According to LDA, TiNi2Al9 in P-1, #2 (remark: doubtful: the cell and its end members may not have kept one structure) has an excess enthalpy over a mechanical mixture of C2/m NiAl3 and C2/m TiAl3 of 61.08 meV/atom.